Simulation summary

## WMoGe2Si2(100) surface (C2/m), 4.0 Å thin film
optB86b-vdW results
electronic density of states near the Fermi level (within about 0.2 eV): 1.041 states/eV per atom

## BaSnS2 (P21/c)
DFT (r2SCAN) results
calculated electronic band gap: 2.00 eV
expt.: band gap 2.4 eV (monoclinic)

## MgCu2O4 (C2/c)
DFT (PBE) results
unit-cell parameter a: 7.705 Å
lattice parameter b: 9.433 Å
lattice parameter c: 5.448 Å

## Sr6Si4Sb7Se (P-1), middle one of the dopant pairs
DFT (PBEsol) results
pairwise interaction energy ΔE_int (positive = repulsive): 0.017 eV

## pyrite-type SiAs2 (Pa-3), Te_{As} center, sublattice concentration 1/16
PET-OMAD-S (machine-learned potential) results
energy of substitution: 0.48 eV

## eta-Hf3N2
DFT (PBEsol) results
cell volume per atom: 13.6 Å^3/atom

## B27 TiSi(001) surface, 5.0 Å thin film
DFT (PBE) results
electronic density of states near the Fermi level (within about 0.2 eV): 1.255 states/eV per atom

## ScHfRu2 (P4/mmm)
DFT (PBE) results
remark: without LO-TO splitting
highest-frequency Γ mode without LO–TO splitting: 278 cm⁻¹

## D03 Fe3Ga
DFT (PBEsol) results
net magnetic moment μ: 1.48 μ_B/atom

## SnSi2Ge3 (I-4m2)
GLLB-SC results
me*: 0.21 m_e

## NbNiSi(101) surface (P4_2/mmc), 6.6 Å thin film
DFT (PBE) results
electronic density of states near the Fermi level (within about 0.2 eV): 1.101 states/eV per atom

## NbSi2, (0001)-cut slab, ~9 Å thick
optB88-vdW results
electronic density of states near the Fermi level (within about 0.2 eV): 0.785 states/eV per atom

## InGaAsSb (R3m), (11-20) surface, 6.5 Å film
DFT (PBEsol) results
ionization potential (IP): 4.80 eV

## Si5GeN8 (Pm), neutral Vac_{N} center (site 2 of 8), 28-atom cell, μi = μi(pure element)
PBEsol+D3(BJ) results
remark: doubtful: it includes the strain energy of another functional's geometry
E_f: 5.27 eV

## GaBO2S(010) surface (Ima2), 13.5 Å thin film
DFT (PBEsol) results
avg. NN distance rNN: 1.657 Å
slab thickness between the outermost nuclei: 12.20 Å
minimum nearest-neighbour distance: 1.360 Å

## C(110) surface (Fd-3m), H-terminated 16.4 Å slab
PBE0@PBE results
calculated lowest direct bandgap: 3.338 eV
expt.: bulk C (diamond, Fd-3m): smallest direct gap 7.3 eV